First-principles data

Formula & Space group & Functional & Result \\
\hline
Ni$_6$GeSb & No. 225 & r²SCAN & density 9.54 g/cm³; energy above competing phases 40 meV/atom; states at Fermi level 0.44 per eV per atom \\
MgCoCuSn & F-43m & r²SCAN & density 7.21 g/cm³; energy above competing phases 181 meV/atom; cohesive energy 3.36 eV/atom; states at Fermi level 0.57 per eV per atom \\